Computed values

At the DFT-HSE06 level, PtSeTe (C2/m) shows a DOS near E_F (about ±0.4 eV) of 0.257 states/eV per atom.
According to DFT-r2SCAN, a neutral Ta vacancy in Ta2Pt9Al (P4/mmm) (24-atom cell) has a mean outward NN displacement Δr around the defect of -0.007 angstrom and a largest displacement magnitude among host-lattice atoms of 0.224 angstrom.
According to rev-vdW-DF2, strontium copper oxychloride (I4/mmm) has a DOS near E_F (about ±0.4 eV) of 0.129 states/eV per atom.
According to HSE03, a (010) slab of barium zinc phosphide Ba3Zn2P4 (C2/m) (6.5 Å slab) (remark: doubtful: the gap is so narrow that the bands may be crossed or inverted) has a calculated band gap of 0.08 eV.
According to DFT-r2SCAN, W (Im-3m) has a DOS near E_F (about ±0.4 eV) of 0.473 states/eV per atom.
At the HISS level, the (100) surface of Fe4Co3Pd (I4/mmm) (5.8 Å film) shows a DOS near E_F (about ±0.2 eV) of 0.236 states/eV per atom, an electron spin polarization in an energy window around E_F of 34.86 % and a highest spin magnetic moment among all atomic sites of 3.393 μ_B.
At the DFT-HSE06 level, In substituting for Mg (site 2 of 3) in Mg3Cd3Se2Te4 (P3m1) (1 in 9) (remark: doubtful: it includes the strain energy of another functional's geometry) shows a substitution energy E_sub of 2.39 eV.
According to DFT-HSE06, the calcium magnesium tin oxide CaMgSn2O6 (R3) has an atomic volume of 12.3 Å^3/atom.
According to DFT-HSE06, the (100) surface of Ba2CdP2 (Cmc21) (4.4 Å film) has a calculated minimum direct band gap of 1.520 eV.
According to DFT-PBEsol, a (010) slab of S3Sc6Se2 (C2/m) (16.4 Å slab) has a surface energy γ of 1.14 J m-2.
At the HSEsol level, a (100) slab of intermetallic NbSn2 (I4/mmm) (3.6 Å slab) shows a DOS near E_F (about ±0.2 eV) of 0.772 states/eV per atom.
According to rev-vdW-DF2, intermetallic HfRhAl (Pnma) has a DOS near E_F (about ±0.4 eV) of 0.484 states/eV per atom.
According to DFT-r2SCAN, the (100) surface of TiHf2NbO8 (Cmmm) (10.1 Å film) has a work function φ of 5.00 eV.
At the MACE-MPA-0+D3(BJ) (machine-learned potential) level, Ca6S2OCl6 (P-31m) shows an atomic volume of 23.8 Å^3/atom.
According to r²SCAN+D4, the (11-20) surface of Ga3AlP3Sb (R3m) (9.9 Å film) has an EA of 4.27 eV.
According to DFT-r2SCAN, the gadolinium manganese silicide GdMn2Si2 (I4/mmm) has a DOS near E_F (about ±0.2 eV) of 0.586 states/eV per atom, an electron spin polarization in an energy window around E_F of -31.76 % and a highest spin magnetic moment among all atomic sites of 7.024 μ_B.
At the GW (G0W0 from r²SCAN) level, a (100) slab of Ge3N4O3Y2 (P-42_1m) (3.9 Å slab) shows a calculated band gap of 4.12 eV.
According to DFT-HSE06, a (111) slab of scandium indium nitride Sc6In2N (Fm-3m) (15.4 Å slab) has a work function φ of 3.93 eV.
According to HSEsol, a neutral Rh vacancy in Mg2Rh (I4/mmm) (27-atom cell) has a DOS near E_F (about ±0.4 eV) of 0.265 states/eV per atom.
At the r²SCAN+D3(BJ) level, a (100) slab of AsCa2MgSb (Cmc2_1) (8.8 Å slab) shows an ionization energy of 3.86 eV.
According to DFT-r2SCAN, Ge8SiSn (Cm) (remark: doubtful) has an average electron effective mass of 0.13 m_e.
At the DFT-r2SCAN level, a thin (010)-oriented layer of titanium tantalum oxide TiTaO4 (ca. 11 Å thick, in the ordered crystal's own setting, outermost O sites occupied by S) shows a net magnetization of 0.17 μB per atom.
According to DFT-HSE06, a neutral vacancy on the La sublattice in lanthanum ruthenium platinum arsenide La2RuPt3As4 (P-4m2) (30-atom host supercell, chemical potentials taken from the elemental phases) (remark: doubtful: it includes the strain energy of another functional's geometry) has a defect formation enthalpy ΔH_f of 4.68 eV.
At the HSE12s level, a thin (100)-oriented layer of CdCl2F2Rb2 (thickness t ≈ 9 Å (ordered-cell indices)) shows a calculated minimum direct band gap of 5.611 eV.
According to DFT-HSE06, a Sn-on-Ga substitution in copper gallium bromide CuGaBr4 (I-4) (Sn doping level: 20%) has a calculated widest gap in the density of states around E_F of 1.694 eV, a calculated energy gap between occupied and unoccupied states of 0.869 eV, a net magnetic moment of the simulation cell (spin only) of 1 μ_B and a highest spin magnetic moment among all atomic sites of 0.198 μ_B.
At the DFT-r2SCAN level, the (10-10) surface of Sc2InN (P63/mmc) (14.0 Å film) shows a work function φ of 3.40 eV.
According to DFT-PBEsol, intermetallic SrCd6ZnAg3 (Amm2) has an atomic volume of 21.3 Å^3/atom.
At the PBEsol0 level, the strontium manganese nitride Sr3MnN3 (Cmcm) shows a calculated widest gap in the density of states around E_F of 2.040 eV, a calculated energy gap between occupied and unoccupied states of 2.040 eV and a highest spin magnetic moment among all atomic sites of 1.876 μ_B.
At the DFT-PBEsol level, a Cd-on-In substitution (site 1 of 5) in AsGa2In5P6 (Cm) (Cd doping level: 20%) shows a calculated widest gap in the density of states around E_F of 0.609 eV and a calculated energy gap between occupied and unoccupied states of 0.000 eV.
According to HSE12, the (110) surface of KAuC2 (P4/mmm) (9.0 Å film) has an ionization energy of 5.72 eV.
At the DFT-HSE06 level, intermetallic ZrOsFeSn (P-43m) shows an atomic volume of 15.9 Å^3/atom.
According to DFT-HSE06, a (100) slab of ClIRb (P-1) (18.3 Å slab) has a calculated band gap of 2.95 eV.